Computed values

| Crystal | Space group | Case | Theory | Remark | Result |
|---|---|---|---|---|---|
| MgHg3S4 | P3m1 | +2.25% shear strain between [1-100] and [0001] | r2SCAN meta-GGA | - | strain energy E_s 0.536 meV/atom; shear stress τ 0.304 GPa |
| SrInAs | P3m1 | - | DFT (PBEsol) | - | C13 27.39 GPa; C33 48.02 GPa; C44 27.72 GPa; ν (Hill average) 0.263; polycrystalline longitudinal elastic wave velocity v_l 3.599 km/s; transverse sound velocity v_t of the polycrystalline aggregate 2.042 km/s |
| ordered Zn₀.₅Cd₀.₅Se | P-4m2 | - | r2SCAN meta-GGA | - | ΔH_f -0.79 eV per atom |
| Sr₂RuRhGe₂ | P-4m2 | - | PET-OMat-S (machine-learned potential) | doubtful: it relaxed to a cell whose proportions differ from the given one's by over 8%; without LO-TO splitting | highest phonon wavenumber at q = 0 (without LO–TO splitting) 251 cm⁻¹ |
| CaAuSb | P6₃mc | - | PET-OMat-S (machine-learned potential) | without LO-TO splitting | highest phonon wavenumber at q = 0 (without LO–TO splitting) 190 cm⁻¹ |
| Zr₂MoAu | Fm-3m | (001)-plane biaxial strain: +3% | PET-OMat-S (machine-learned potential) | - | strain energy E_s 18.21 meV/atom; mean biaxial stress (tension positive) 5.110 GPa |
| Ag₂NaLiZn₂Se₄ | C222 | - | optB88-vdW | - | ΔH_f -0.47 eV per atom |
| TiPtS₂Se₂ | P3m1 | - | r²SCAN+D3(BJ) | without LO-TO splitting | highest phonon wavenumber at q = 0 (without LO–TO splitting) 346 cm⁻¹ |
| CdMg7S5Se3 | P3m1 | - | DFT (PBEsol) | - | volume per atom 24.1 A^3/atom |
| Sc3AlO6 | R-3 | - | DFT (PBEsol) | without LO-TO splitting | highest phonon wavenumber at q = 0 (without LO–TO splitting) 693 cm⁻¹ |
| Ta3PtN | Pm-3m | - | r2SCAN meta-GGA | - | volume per atom 14.8 A^3/atom |
| TiPtAg | I4mm | - | DFT (PBEsol) | - | bulk modulus B_0 171 GPa |